MnAl in P4/mmm, (101) surface, 8.5 Å film; HSE06 (remark: doubtful); work function: 4.7 eV
MoO6V2 in P42/mnm, no. 136, (001) face, 8.2 Å thick; v2-sregTM; work function: 4.3 eV
IrNiY2 in Fm-3m, no. 225, (110) face, 9.5 Å thick; PBEsol; work function: 3.4 eV
CoMn3 in P4/mmm, no. 123, (110) face, 3.9 Å thick; HSE06 (remark: doubtful); work function: 3.7 eV
CFe2Sn2Y2 in C2/m, no. 12, (010) face, 6.1 Å thick; r2SCAN (remark: doubtful); work function: 4.1 eV
AgAu2SrZn2 in P-3m1, no. 164, (10-10) face, 3.9 Å thick; PBEsol; work function: 4.4 eV
Hf4NbS10 in C2/m, no. 12, free-standing 2D crystal, 2 monolayers; rev-vdW-DF2; work function: 5.6 eV
BiIn3Te4 in I4/mmm, no. 139, (100) face, 12.5 Å thick; PBEsol; work function: 4.3 eV
Rh6Al2B in Fm-3m, (111) surface, 4.5 Å film; r2SCAN; work function: 4.9 eV
GeSbTe3, sheet; HISS (remark: doubtful); work function: 5.2 eV
BaMg2AgSi in I4mm, (100) surface, 9.1 Å film; rev-vdW-DF2; work function: 3.3 eV
MoAl4 in I4/m, (101) surface, 12.4 Å film; HISS; work function: 4.2 eV
CMoW in P-3m1, no. 164, (10-10) face, 10.5 Å thick; v2-sregTM; work function: 3.9 eV
Ca2LaZn3 in P4/mmm, no. 123, (101) face, 10.3 Å thick; HSE12s; work function: 3.0 eV
As2Ba5 in C2/c, no. 15, (001) face, 4.3 Å thick; r2SCAN; work function: 2.1 eV
AlPt5 in C2/m, no. 12, (100) face, 5.7 Å thick; r²SCAN+SOC; work function: 5.4 eV
Ni2PtSn4 in R-3m, no. 166, (10-11) face, 10.7 Å thick; HSE06; work function: 4.5 eV
Bi3Mn2, (0001) slab, around 9 Å in thickness; r2SCAN; work function: 4.0 eV
AgAu4Ga2La in R-3m, no. 166, (11-20) face, 8.9 Å thick; r2SCAN; work function: 4.2 eV
Mo5V2 in C2/m, no. 12, (100) face, 9.6 Å thick; HSE06; work function: 4.2 eV
MgY3Pd2CuAl2 in Amm2, (110) surface, 5.7 Å film; HSE06; work function: 3.2 eV
BaCoNd2O5 in Immm, no. 71, (100) face, 3.7 Å thick; PBEsol+SOC; work function: 2.6 eV
N3V4, (100) slab, approx. thickness 8 Å, Cr instead of the outermost V; PBEsol (remark: doubtful); work function: 4.1 eV
Fe2IrRh6 in C2/m, no. 12, (001) face, 6.4 Å thick; r2SCAN; work function: 4.9 eV